Simulation summary

crystal; symmetry; method; volume [A^3/atom]
monoclinic Al1 Ga1 In2 Sb4; Cm, no. 8; PBEsol; 31.6
B2 MgSc; -; WC; 22.8